First-principles data

## C₆CuFeN₆Rb₂ [I4/mmm]
r2SCAN meta-GGA results
theoretical density: 2.71 g cm⁻³

## Br₃HgI [C2/m]
r2SCAN+rVV10 results
hyperbolic window width: 1.43 eV
average imaginary part of the interband relative permittivity (800–2500 nm): 0.36

## Ga₂O₅Sr₂ [Pbca]
r2SCAN shifted to the HSE06 gap results
n∞: 1.79
ε∞: 3.19
RI at 589 nm: 1.81
long-wavelength Δn: 0.002
birefringence value (Δn) at λ = 589 nm: 0.002
Abbe number: 43

## GdPt2In [P63/mmc]
r2SCAN meta-GGA results
L*: 74
CIELAB a*: 3
colour coordinate b*: 4
C*ab: 5

## B₄CoY [I4/mmm]
r2SCAN meta-GGA results
ρ × λ (worst axis): 45.5 ×10⁻¹⁶ Ω m²

## NbCo5Ga4 [P4/mmm]
r2SCAN meta-GGA results
ΔEf: -0.18 eV per atom

## IrRh₃Zn [C2/m]
r2SCAN meta-GGA results
total spin magnetization with SOC: 0.11 μB per formula unit

## C22H22N4NiO4 [P-1]
r2SCAN+rVV10 results
ΔEf: -0.15 eV per atom